{"formula": "HfO₂:Tm (Pca2₁, 6.25% cation-site substitution, 1.56% of O sites vacant for charge balance)", "case": "stress-free, one quasi-random Hf30Tm2O63 cell, uniform polarization reversal with oxygen crossing the cation planes, through Pbcm", "xc": "r2SCAN+rVV10", "remark": "4f levels left out", "transition-state cell volume normalised by the number of cation sites [Å³]": 32.68, "calculated energy gap (at the transition state) [eV]": 3.70}
{"formula": "HfO₂:Ca (Pca2₁, 6.25% cation-site substitution, 3.12% of O sites vacant for charge balance)", "case": "(111) film at -2% biaxial strain, one quasi-random Hf30Ca2O62 cell, uniform polarization reversal through the tetragonal structure", "xc": "r2SCAN+rVV10", "remark": "the tetragonal structure is distorted", "transition-state cell volume normalised by the number of cation sites [Å³]": 33.04, "calculated energy gap (at the transition state) [eV]": 3.98}
{"formula": "ZrO₂:Ca (Pca2₁, 6.25% cation-site substitution, 3.12% of O sites vacant for charge balance)", "case": "clamped to the polar phase's (001) plane at +2% biaxial strain, in its own lowest orientation, one quasi-random Zr30Ca2O62 cell", "xc": "r2SCAN+rVV10", "unit-cell volume per cation site [Å³]": 34.79, "average biaxial film stress σf (compressive negative) [GPa]": 4.3}
{"formula": "ZrO₂:Lu (Pca2₁, 6.25% cation-site substitution, 1.56% of O sites vacant for charge balance)", "case": "(001) film at 0% biaxial strain, one quasi-random Zr30Lu2O63 cell, uniform polarization reversal through the tetragonal structure", "xc": "r2SCAN+rVV10", "transition-state cell volume normalised by the number of cation sites [Å³]": 34.16, "calculated energy gap (at the transition state) [eV]": 4.14}
{"formula": "wurtzite Al₀.₆₇Sc₀.₃₃N with C and O substituting for 2.08% and 2.08% of the anions, respectively", "case": "stress-free, one quasi-random Al32Sc16CN46O cell, lowest unconstrained path found for polarization reversal in 48 formula units", "xc": "r2SCAN+rVV10", "transition-state cell volume normalised by the number of cation sites [Å³]": 23.24, "c/a ratio in the transition-state geometry": 1.508, "calculated energy gap (at the transition state) [eV]": 2.82}
{"formula": "wurtzite ZnO with Be on 25% of the cation sites", "case": "(0001) film at -2% biaxial strain, one quasi-random Zn36Be12O48 cell, uniform polarization reversal through the layered hexagonal structure", "xc": "r2SCAN+rVV10", "transition-state cell volume normalised by the number of cation sites [Å³]": 21.43, "c/a ratio in the transition-state geometry": 1.785, "calculated energy gap (at the transition state) [eV]": 1.96}
{"formula": "polar o-Hf₀.₅Zr₀.₅O₂ co-doped on the cation sublattice with Y (6.25%) and Ta (6.25%)", "case": "(001) film at 0% biaxial strain, one quasi-random Hf14Zr14Y2Ta2O64 cell, lowest unconstrained path found for polarization reversal in 32 formula units", "xc": "r2SCAN+rVV10", "transition-state cell volume normalised by the number of cation sites [Å³]": 33.71, "calculated energy gap (at the transition state) [eV]": 4.20}
{"formula": "polar orthorhombic (Pca21) HfO2 with Sr on 3.12% of the cation sites and Nb on 6.25% of the cation sites", "case": "stress-free, one quasi-random Hf29Nb2SrO64 cell", "xc": "r2SCAN+rVV10", "unit-cell volume per cation site [Å³]": 33.30, "mean polar displacement of the anions from their fluorite sites [Å]": 0.289}
{"formula": "antipolar orthorhombic (Pbca) ZrO₂ where Sr occupies 3.12% of the cation sites and the O sublattice has 1.56% compensating and 3.12% uncompensated vacancies", "case": "stress-free, one quasi-random Zr31SrO61 cell", "xc": "r2SCAN+rVV10", "unit-cell volume per cation site [Å³]": 33.74}
{"formula": "polar orthorhombic (Pca21) Hf0.25Zr0.75O2 with Ga on 6.25% of the cation sites and compensating vacancies on 1.56% of the O sites", "case": "stress-free, one quasi-random Zr23Hf7Ga2O63 cell, uniform polarization reversal with oxygen crossing the cation planes, through Pbcm", "xc": "r2SCAN+rVV10", "transition-state cell volume normalised by the number of cation sites [Å³]": 32.71, "calculated energy gap (at the transition state) [eV]": 3.85}
{"formula": "antipolar orthorhombic (Pbca) Hf₀.₅Zr₀.₅O₂ co-doped with 6.25 cat.% Al and 6.25 cat.% Ta", "case": "clamped to the polar phase's (001) plane at -2% biaxial strain, in its own lowest orientation, one quasi-random Hf14Zr14Al2Ta2O64 cell", "xc": "r2SCAN+rVV10", "unit-cell volume per cation site [Å³]": 32.82, "average biaxial film stress σf (compressive negative) [GPa]": 1.4}
{"formula": "zinc blende Al0.67Sc0.33N with Mg on 4.17% of the cation sites and Hf on 4.17% of the cation sites", "case": "stress-free, one quasi-random Al28Sc16Hf2Mg2N48 cell", "xc": "r2SCAN+rVV10", "unit-cell volume per cation site [Å³]": 23.82}
{"formula": "antipolar orthorhombic (Pbca) ZrO2 with Y on 3.12% of the cation sites and V on 3.12% of the cation sites", "case": "stress-free, one quasi-random Zr30YVO64 cell", "xc": "r2SCAN+rVV10", "unit-cell volume per cation site [Å³]": 33.60}
{"formula": "Hf₀.₅Zr₀.₅O₂:Lu (Pca2₁, 6.25% cation-site substitution, 1.56% of O sites vacant for charge balance)", "case": "(001) film at +2% biaxial strain, one quasi-random Hf15Zr15Lu2O63 cell, uniform polarization reversal with the polar and spacer layers swapping roles", "xc": "r2SCAN+rVV10", "transition-state cell volume normalised by the number of cation sites [Å³]": 34.89, "calculated energy gap (at the transition state) [eV]": 3.90}
{"formula": "wurtzite-type AlN with magnesium substituted on 8.33% and hafnium on 8.33% of the cation sites", "case": "(0001) film at +1% biaxial strain, one quasi-random Al40Mg4Hf4N48 cell, uniform polarization reversal through the layered hexagonal structure", "xc": "r2SCAN+rVV10", "transition-state cell volume normalised by the number of cation sites [Å³]": 19.62, "c/a ratio in the transition-state geometry": 1.379, "calculated energy gap (at the transition state) [eV]": 2.34}
{"formula": "wurtzite-type AlN with zinc substituted on 8.33% and titanium on 8.33% of the cation sites", "case": "(0001) film at -1% biaxial strain, one quasi-random Al40Zn4Ti4N48 cell, lowest unconstrained path found for polarization reversal in 48 formula units", "xc": "r2SCAN+rVV10", "transition-state cell volume normalised by the number of cation sites [Å³]": 21.40, "c/a ratio in the transition-state geometry": 1.650, "calculated energy gap (at the transition state) [eV]": 1.86}
{"formula": "antipolar orthorhombic (Pbca) ZrO2 with Al on 12.5% of the cation sites and compensating vacancies on 3.12% of the O sites, with the dopants clustered on neighbouring sites", "case": "stress-free, Zr28Al4O62 cell", "xc": "r2SCAN+rVV10", "unit-cell volume per cation site [Å³]": 32.64}
{"formula": "HfO₂ in the orthorhombic Pbcn structure with 6.25% Si and 6.25% Ti substitution on the cation sublattice", "case": "stress-free, one quasi-random Hf28Si2Ti2O64 cell", "xc": "r2SCAN+rVV10", "unit-cell volume per cation site [Å³]": 34.80}
{"formula": "ZrO₂:La (Pca2₁, 6.25% cation-site substitution, 1.56% of O sites vacant for charge balance)", "case": "(111) film at -2% biaxial strain, one quasi-random Zr30La2O63 cell, uniform polarization reversal with the polar and spacer layers swapping roles", "xc": "r2SCAN+rVV10", "transition-state cell volume normalised by the number of cation sites [Å³]": 34.04, "calculated energy gap (at the transition state) [eV]": 3.91}
{"formula": "wurtzite-type GaN with lithium substituted on 8.33% and titanium on 16.7% of the cation sites", "case": "stress-free, one quasi-random Ga36Ti8Li4N48 cell, lowest unconstrained path found for polarization reversal in 48 formula units", "xc": "r2SCAN+rVV10", "transition-state cell volume normalised by the number of cation sites [Å³]": 23.36, "c/a ratio in the transition-state geometry": 1.616, "calculated energy gap (at the transition state) [eV]": 1.41}
{"formula": "layered hexagonal (held flat) GaN with Zn on 37.5% of the cation sites and Mo on 12.5% of the cation sites", "case": "stress-free, one quasi-random Ga24Zn18Mo6N48 cell", "xc": "r2SCAN+rVV10", "remark": "an electronic state is unsure", "unit-cell volume per cation site [Å³]": 22.91, "c/a axial ratio": 1.423, "total magnetic moment of the cell (spin only, ferromagnetic initialization) [μB]": 2}
{"formula": "zb-GaN:Be,Si with Be on 12.5% and Si on 12.5% of cation sites", "case": "stress-free, one quasi-random Ga36Be6Si6N48 cell", "xc": "r2SCAN+rVV10", "unit-cell volume per cation site [Å³]": 21.08}
{"formula": "Hf₀.₅Zr₀.₅O₂ in the polar orthorhombic Pca2_1 structure with La replacing 6.25% of the cations and O vacancies on 1.56% (compensating) and 1.56% (uncompensated) of the O sites", "case": "stress-free, one quasi-random Hf15Zr15La2O62 cell, uniform polarization reversal with oxygen crossing the cation planes, through Pbcm", "xc": "r2SCAN+rVV10", "remark": "an electronic state is unsure", "transition-state cell volume normalised by the number of cation sites [Å³]": 33.38, "calculated energy gap (at the transition state) [eV]": 0.69}
{"formula": "polar orthorhombic (Pca21) Hf0.5Zr0.5O2", "case": "(011) film at +1% biaxial strain, one quasi-random Hf16Zr16O64 cell, uniform polarization reversal with oxygen crossing the cation planes, through Pbcm", "xc": "r2SCAN+rVV10", "transition-state cell volume normalised by the number of cation sites [Å³]": 32.96, "calculated energy gap (at the transition state) [eV]": 4.66}